Calculated properties

r²SCAN run on ordered Sn₀.₂₅Ge₀.₆₂₅Si₀.₁₂₅ (C2/m, #12) finished: density = 5.06 g/cm³, energy above competing phases = 48 meV/atom, cohesive energy = 3.76 eV/atom